Task: estimate the SevenNet-0 (machine-learned potential) result for CuZnAl4 [I41/amd].
Answer: elastic stiffness constant C44 28.48 GPa, Poisson's ratio (Hill) 0.363, polycrystalline longitudinal elastic wave velocity v_l 5.387 km s⁻¹, S-wave velocity of the polycrystalline material 2.500 km s⁻¹ and elastic Debye temperature θ_D 325.4 K

Q: What does PBEsol give for Ruddlesden–Popper Sr4Ti3O10 (biaxial ε_∥ = -1%, (001) plane)?
A: The E_strain is 2.673 meV/atom and the average of the two in-plane principal stresses (tension taken as positive) is -3.516 GPa.

Q: What does MACE-MPA-0 (machine-learned potential) give for Sr2TiSnO6 [C2/m]?
A: The mean atomic volume is 12.9 A^3/atom.

Q: What does DD-RSH-CAM give for MgHgZn2S4 [R3m] (+2.4% equibiaxial strain in (0001), other strain components zero)?
A: The calculated lowest direct bandgap is 2.372 eV.

Q: What does PBEsol give for ZnRhF6 [R-3] (biaxial ε_∥ = +0.8%, (0001) plane) (remark: without LO-TO splitting)?
A: The highest optical phonon frequency at Γ is 598 cm⁻¹.

Task: estimate the HSE06+D3 result for AlCl3 [R-3] (at 6 GPa).
Answer: volumetric strain -17.70 %

Task: estimate the PBEsol result for CsZnInBr5Cl [P1] (remark: doubtful).
Answer: hole conductivity effective mass (directional harmonic mean) 1.826 mₑ

Q: What does LDA give for TaNb3 [P4/nmm]?
A: The mean atomic volume is 17.2 A^3/atom.

Q: What does PBEsol give for TiFe4Au [F-43m] (remark: doubtful)?
A: The bulk modulus is 197 GPa.

Q: What does HSE06 give for MgSn2Sb2 [Cmc21]?
A: The ΔE_f is -0.04 eV per atom.

Q: What does PBEsol+U give for Ag2Zn2TeO6 [C2/m]?
A: The hole conductivity effective mass (directional harmonic mean) is 1.716 mₑ.

Q: What does PBEsol give for TiTaCr4 [F-43m] (biaxial ε_∥ = -1%, (110) plane)?
A: The lowest zone-center optical phonon frequency (negative if imaginary) is 176.6 cm⁻¹.

Q: What does rVV10 give for Hg2Ga2S3Se [Cm] (remark: without LO-TO splitting)?
A: The highest optical phonon frequency at Γ is 318 cm⁻¹.

Q: What does LDA give for LaMnSi3 [Fmm2]?
A: The mean atomic volume is 16.8 A^3/atom.

Task: estimate the MGGAC result for NiAs-type BaO [P63/mmc].
Answer: calculated lowest direct bandgap 3.078 eV
Experiment gives BaO (NaCl type, Fm-3m) a smallest direct gap of 3.98 eV (single crystal, 2 K, direct gap at X point).

Task: estimate the r2SCAN+D3(BJ)-ATM result for Zr2SSe2Te [Cm] (under uniaxial strain of -1% in the [010] direction).
Answer: DOS within ~0.2 eV of E_F 0.068 states/eV per atom, E_strain 0.913 meV/atom and uniaxial normal stress (compression negative) -0.983 GPa